{"formula": "Sn₄TiHf₇", "sg": "C2/m", "xc": "r²SCAN", "ΔHf [eV/atom]": -0.30}
{"formula": "Y8Ti", "sg": "I4/mmm", "xc": "LDA", "calculated band gap [eV]": 0.00}
{"formula": "Lu2ScAlO6", "sg": "C2/m", "case": "Y substituting for Sc, 1 in 4", "xc": "HSE", "cell length a [angstrom]": 9.330, "unit-cell edge length b [angstrom]": 5.399, "lattice parameter c [angstrom]": 5.330, "average of the 6 shortest interatomic distances from the doping site [angstrom]": 2.187, "change in average atomic volume [%]": 2.262}
{"formula": "Ti2Co", "sg": "I4/mmm", "case": "(110) surface, 10.4 Å film", "xc": "BEEF-vdW", "D(E) averaged from about 0.2 eV below to about 0.2 eV above EF [states/eV per atom]": 1.061, "near-EF spin polarization [%]": 9.97, "highest spin magnetic moment among all atomic sites [μB]": 0.511}
{"formula": "Sn₃CdTe₄", "sg": "P4/mmm", "case": "Cu-for-Sn substitution (site 1 of 2), on 1 of 12 sublattice sites", "xc": "r²SCAN", "D(E) averaged from about 0.4 eV below to about 0.4 eV above EF [states/eV per atom]": 0.254}
{"formula": "Ti₂MgC", "sg": "R3m", "case": "(112̄0) surface plane, 9.2 Å thick film", "xc": "LDA", "remark": "doubtful: it includes the strain energy of another functional's geometry", "surface energy [J m⁻²]": 2.25}
{"formula": "D03 AlFe₃", "case": "Ir-for-Fe substitution (next to 8 Fe), on 1 of 24 sublattice sites", "xc": "r²SCAN", "D(E) averaged from about 0.4 eV below to about 0.4 eV above EF [states/eV per atom]": 0.769, "near-EF spin polarization [%]": -56.08, "total magnetization of the cell [μB]": 58.62, "highest spin magnetic moment among all atomic sites [μB]": 2.688}
{"formula": "NiPtRhW", "sg": "I4̄m2", "case": "Cu-for-Pt substitution, on 1 of 8 sublattice sites", "xc": "OFR2", "D(E) averaged from about 0.4 eV below to about 0.4 eV above EF [states/eV per atom]": 0.715}
{"formula": "Zn₂CuAg", "sg": "I4̄m2", "case": "neutral Cu-on-Ag antisite, 36-atom supercell", "xc": "MGGAC", "D(E) averaged from about 0.4 eV below to about 0.4 eV above EF [states/eV per atom]": 0.212}
{"formula": "Ti₅Se₄", "sg": "I4/m", "case": "Cl-for-Se substitution, on 1 of 12 sublattice sites", "xc": "GGA-PBEsol", "D(E) averaged from about 0.4 eV below to about 0.4 eV above EF [states/eV per atom]": 0.704}
{"formula": "Pd₂P", "sg": "Cmc2₁", "xc": "GGA-PBEsol", "D(E) averaged from about 0.4 eV below to about 0.4 eV above EF [states/eV per atom]": 0.339}
{"formula": "Zr4V8W4C5N3", "sg": "Fmm2", "xc": "MACE-MPA-0 (machine-learned potential)", "bulk modulus B [GPa]": 205}
{"formula": "HfNiAuAl", "sg": "P-3m1", "case": "neutral Au vacancy, 32-atom cell, from the pure elements", "xc": "GGA-PBEsol", "E_form [eV]": 1.89}
{"formula": "PtTi₃O", "sg": "I4/mcm", "xc": "GGA-PBEsol", "ΔHf [eV/atom]": -1.59}
{"formula": "PdSi3P4", "sg": "I-42m", "xc": "HSE", "calculated maximum bandgap in the neighbourhood of the Fermi energy [eV]": 0.956, "calculated occupied-unoccupied gap [eV]": 0.956}
{"formula": "In₂Ag₂Ca", "sg": "Fmmm", "case": "Mg-for-In substitution (5-fold site), on 1 of 12 sublattice sites", "xc": "r²SCAN", "D(E) averaged from about 0.4 eV below to about 0.4 eV above EF [states/eV per atom]": 0.420}
{"formula": "Rh2ZnGe", "sg": "P4/mmm", "case": "(110) surface, 6.4 Å film", "xc": "GGA-PBEsol", "calculated band gap [eV]": 0.00}
{"formula": "MoTa₂", "sg": "I4/mmm", "case": "(110) surface plane, 6.8 Å thick film", "xc": "r²SCAN", "calculated band gap [eV]": 0.00}
{"formula": "Bi₄S₃O₃", "sg": "Cc", "xc": "GGA-PBEsol", "crystal density [g/cc]": 6.973, "average nearest-neighbour interatomic distance [angstrom]": 2.305, "cell length a [angstrom]": 9.315, "unit-cell edge length b [angstrom]": 16.68, "lattice parameter c [angstrom]": 6.012, "lattice angle β of the conventional cell [degrees]": 92.19}
{"formula": "SnAg₂Te₃", "sg": "Cmc2₁", "case": "(110) surface plane, 13.5 Å thick film", "xc": "PET-OMat-S (machine-learned potential)", "surface energy [J m⁻²]": 0.21}
{"formula": "Au₄PdSc", "sg": "C2/m", "case": "(010) surface plane, 4.3 Å thick film", "xc": "v2-sregTM", "work function [eV]": 4.96}
{"formula": "MnGdSi", "sg": "P4/nmm", "xc": "GGA-PBEsol", "D(E) averaged from about 0.4 eV below to about 0.4 eV above EF [states/eV per atom]": 0.844, "near-EF spin polarization [%]": -19.97, "highest spin magnetic moment among all atomic sites [μB]": 7.125}
{"formula": "Ru₆ZrP₄", "sg": "P6̄m2", "case": "neutral vacant Ru site (11-fold site), 33-atom supercell", "xc": "GGA-PBEsol", "D(E) averaged from about 0.4 eV below to about 0.4 eV above EF [states/eV per atom]": 0.457}
{"formula": "Si₆CGe₅", "sg": "Pm", "case": "Sn-for-Ge substitution (site 2 of 5), on 1 of 20 sublattice sites", "xc": "GFN1-xTB (tight binding)", "D(E) averaged from about 0.4 eV below to about 0.4 eV above EF [states/eV per atom]": 0.119}
{"formula": "VMoTiO₆", "sg": "P4₂nm", "case": "(100) surface plane, 9.4 Å thick film", "xc": "GGA-PBEsol", "E_vac − E_VBM [eV]": 5.44}
{"formula": "MoNbN₂", "sg": "P6̄m2", "xc": "HSE", "D(E) averaged from about 0.4 eV below to about 0.4 eV above EF [states/eV per atom]": 0.374}
{"formula": "Cu₆BaAs₂", "sg": "P4/mmm", "xc": "r²SCAN", "D(E) averaged from about 0.4 eV below to about 0.4 eV above EF [states/eV per atom]": 0.287}
{"formula": "VRb₂F₄", "sg": "I4/mmm", "case": "neutral vacant F site (next to 1 V), 28-atom supercell", "xc": "HSE", "calculated maximum bandgap in the neighbourhood of the Fermi energy [eV]": 1.553, "calculated occupied-unoccupied gap [eV]": 1.553, "total magnetization of the cell [μB]": 1, "highest spin magnetic moment among all atomic sites [μB]": 2.522}
{"formula": "SrCaNCl", "sg": "R3m", "case": "(11-20) surface, 11.2 Å film", "xc": "r²SCAN", "E_vac − E_VBM [eV]": 2.73}
{"formula": "SnTa₄C₂As", "sg": "P6̄m2", "case": "(112̄0) surface plane, 8.1 Å thick film", "xc": "HISS", "remark": "doubtful", "D(E) averaged from about 0.2 eV below to about 0.2 eV above EF [states/eV per atom]": 0.331}
{"formula": "Al4Zr2C5", "sg": "R-3m", "case": "Bi substituting for Al (site 1 of 2), 1 in 12", "xc": "PET-OMat-S (machine-learned potential)", "energy of substitution [eV]": 3.97}
{"formula": "SnGe₂As₄", "sg": "P4̄2m", "xc": "HSE", "calculated maximum bandgap in the neighbourhood of the Fermi energy [eV]": 0.580, "calculated occupied-unoccupied gap [eV]": 0.580}